According to WC, PtCoCa2N (space group P4/mmm) has a density of states within about 0.2 eV of the Fermi energy of 0.452 states/eV per atom.